First-principles data

[PET-OMat-S (machine-learned potential)] VTaAs2Br2, sheet, +1% biaxial strain in its plane: energy relative to the unstrained cell = 1.452 meV/atom, mean in-plane stress, positive in tension = 0.692 N/m
[MACE-MPA-0 (machine-learned potential)] Co2Ag (space group No. 139), ε_biax = -1.2% in the (001) plane: volume = 13.4 Å³ per atom
[DFT (PBEsol)] BaSnO2S (space group No. 123), under 8 GPa (remark: doubtful): density of states within about 0.2 eV of the Fermi level = 0.060 states/eV per atom
[SevenNet-l3i5 (machine-learned potential)] CuCdZnO3 (space group P3m1): energy of formation = -0.90 eV per atom